Simulation summary

Formula, Space group, System, Method, Result
Fe2 Hf1 O6 Sr1, #146, +2% biaxial strain in the (0001) plane, PBE, hole eff. mass (directional harmonic avg.) 3.196 m₀; maximum atom-resolved spin moment 3.748 μB; E_strain 8.143 meV atom⁻¹; average of the two in-plane principal stresses (tension taken as positive) 5.514 GPa
Bi1 K1 O6 Ti2, #38, at 8 GPa, PBEsol, V/N 11.5 Å3/atom
Ge4 Pb1, #119, +2.4% biaxial strain in the (001) plane, PBEsol, V/N 26.8 Å3/atom
Al1 O6 Sc3, #146, -, PBEsol, E_form -3.44 eV/atom